Calculated properties

ditungsten boride (I4/mcm, #140), neutral H in an interstitial position (Hᵢ), 24-atom cell, B-rich growth conditions; r²SCAN; formation energy E_f: 0.9 eV
actinium, slab cut parallel to the (110) plane, ≈10-Å-thick layer; rev-vdW-DF2; electron work function: 3.0 eV